{"formula": "YScIn2N4", "sg": "R-3m", "case": "(11-20) surface plane, t_film = 6.7 Å", "xc": "DFT-LDA", "electron affinity χ [eV]": 4.11}
{"formula": "zinc-blende aluminum antimonide", "case": "(110) surface plane, t_film = 8.7 Å", "xc": "DFT (PBEsol)", "electron affinity χ [eV]": 4.24, "measured": "electron affinity = 3.65 eV (single crystal, (110) face, photoelectric threshold minus gap)"}
{"formula": "magnesium chromate (MgCrO4)", "sg": "I41/amd", "case": "(110) surface plane, t_film = 9.4 Å", "xc": "r2SCAN meta-GGA", "remark": "doubtful", "electron affinity χ [eV]": 5.96}
{"formula": "SnGeS2", "sg": "Pmc21", "case": "sheet, 3 layers", "xc": "DFT-LDA", "remark": "doubtful", "electron affinity χ [eV]": 3.36}
{"formula": "ZrTiO4", "sg": "P21/m", "case": "(010) surface, 5.8 Å film", "xc": "HSEsol", "electron affinity χ [eV]": 2.96}
{"formula": "magnesium telluride (MgTe)", "case": "film, in (11-20) orientation,, roughly 9 Å in thickness, outermost Te sites occupied by Se", "xc": "DFT (PBEsol)", "electron affinity χ [eV]": 3.44}
{"formula": "wurtzite zinc sulfide", "sg": "P63mc", "case": "(10-10) surface plane, t_film = 9.8 Å", "xc": "HSE06@PBE", "electron affinity χ [eV]": 3.27, "measured": "ZnS (phase not stated): electron affinity = 3.8 eV"}
{"formula": "HZO (HfZrO4)", "sg": "P21/m", "case": "(010) surface plane, t_film = 7.1 Å", "xc": "DFT (PBE)", "electron affinity χ [eV]": 2.41}